Calculated properties

DFT (r2SCAN) predicts that a neutral germanium self-interstitial in hexagonal InSc4GeC2 [P-6m2, No. 187] (32 atoms per supercell) has a maximum displacement of a host atom from its unrelaxed position of 0.386 Å.